Simulation summary

MnAl$_{30}$GeO$_{48}$ (P1) was studied in DFT (r2SCAN), where its enthalpy of formation equals -3.1 eV/atom.

Within DFT (r2SCAN), the Sc-Cu-Au compound Sc$_{3}$Cu$_{4}$Au (P4/mmm) is found to have an enthalpy of formation of -0.4 eV/atom.

SrTa$_{2}$O$_{6}$ (strontium tantalum oxide) (Pbcn) was studied in DFT (r2SCAN), where its enthalpy of formation equals -3.3 eV/atom.

Within DFT (r2SCAN), rhombohedral perovskite HgTiO$_{3}$ (R3c) is found to have an enthalpy of formation of -2.1 eV/atom.

Within HSEsol, ZnBe$_{3}$Te$_{4}$ (zinc beryllium telluride) (P$\bar{4}$3m) is found to have an enthalpy of formation of -0.5 eV/atom.

Within r2SCAN+rVV10, RuSbAs (Pmn2$_{1}$) is found to have an enthalpy of formation of -0.4 eV/atom.

Sc$_{2}$Si (scandium silicide) (Pnma) was studied in DFT (r2SCAN), where its enthalpy of formation equals -0.7 eV/atom.

Within DFT (r2SCAN), Cu$_{2}$HgSiSeS$_{3}$ (Cm) is found to have an enthalpy of formation of -0.5 eV/atom.

Within r2SCAN+rVV10, TlSr$_{2}$Cl$_{5}$ (thallium strontium chloride) (P2$_{1}$/c) is found to have an enthalpy of formation of -2.5 eV/atom.

In experiments on TeO2 (P41212), the formation enthalpy is -77.69 kcal/mol (298 K). Within r2SCAN+rVV10, TeO$_{2}$ (P2/c) is found to have an enthalpy of formation of -1.1 eV/atom.

Within r2SCAN+rVV10, Bi$_{2}$SeCl (R$\bar{3}$m) is found to have an enthalpy of formation of -0.6 eV/atom.

Ti$_{2}$Os$_{3}$Ge (titanium osmium germanide) (P$\bar{3}$m1) was studied in DFT (r2SCAN), where its enthalpy of formation equals -0.6 eV/atom.

Within DFT (r2SCAN), Ti$_{2}$PtBN (R$\bar{3}$m) is found to have an enthalpy of formation of -1.3 eV/atom.

Experimentally, SeO2 (P42/mbc) has a formation enthalpy of -225.67 kJ/mol (298 K). SeO$_{2}$ (P2$_{1}$2$_{1}$2$_{1}$) was studied in r2SCAN+rVV10, where its enthalpy of formation equals -0.7 eV/atom.

Cs3NaCd4Te6 (C2) was studied in r2SCAN+rVV10, where its enthalpy of formation equals -0.9 eV/atom.

Within DFT (r2SCAN), NaGa$_{3}$Si (sodium gallium silicide) (I4mm) (spin polarisation off) is found to have an enthalpy of formation of -0.1 eV/atom.

Within DFT (r2SCAN), the W-Pt compound WPt$_{3}$ (Cm) is found to have an enthalpy of formation of -0.3 eV/atom.

Within hybrid DFT (HSE06), GaBO$_{3}$ (P6$_{3}$22) is found to have an enthalpy of formation of -2.1 eV/atom.

Ag10Tc(PO4)4F (I-4) was studied in DFT (r2SCAN), where its enthalpy of formation equals -1.3 eV/atom.

Within DFT (r2SCAN), MgMo3Te4 (P-1) is found to have an enthalpy of formation of -0.4 eV/atom.

Within DFT (r2SCAN), Hf$_{3}$CuHgB$_{5}$ (hafnium copper mercury boride) (P$\bar{3}$m1) is found to have an enthalpy of formation of -0.8 eV/atom.

Mg$_{14}$Cd$_{10}$Zn$_{3}$Se$_{26}$ (magnesium cadmium zinc selenide) (R3m) was studied in DFT (r2SCAN), where its enthalpy of formation equals -1.1 eV/atom.

Co3ZnB (Pm-3m, cubic) was studied in DFT (r2SCAN), where its enthalpy of formation equals 0.1 eV/atom.

the Y-Os-Ir compound YOsIr (Amm2) was studied in DFT (r2SCAN), where its enthalpy of formation equals -0.6 eV/atom.

Within DFT (r2SCAN), Ni2Hf7O12 (I-4m2) is found to have an enthalpy of formation of -3.2 eV/atom.

Pt8Hg (P-3m1) was studied in DFT (r2SCAN), where its enthalpy of formation equals 0.0 eV/atom.

Ca2LaYGa2O8 (P21/m) was studied in DFT (r2SCAN), where its enthalpy of formation equals -3.1 eV/atom.

Hf$_{2}$Sb (hafnium antimonide) (Pnnm) was studied in DFT (r2SCAN), where its enthalpy of formation equals -0.5 eV/atom.

Within r2SCAN+rVV10, W$_{2}$MoCl$_{6}$ (tungsten molybdenum chloride) (Cmce) is found to have an enthalpy of formation of -1.0 eV/atom.

Within DFT (r2SCAN), Ni$_{2}$RuRe$_{3}$O$_{12}$ (nickel ruthenium rhenium oxide) (Cmmm) is found to have an enthalpy of formation of -1.5 eV/atom.

Within DFT (r2SCAN), ZnTeO$_{4}$ (P2$_{1}$/c) is found to have an enthalpy of formation of -1.3 eV/atom.

Gd$_{2}$Pd$_{2}$O$_{7}$ (gadolinium palladium oxide) (P2$_{1}$) was studied in DFT (r2SCAN), where its enthalpy of formation equals -2.0 eV/atom.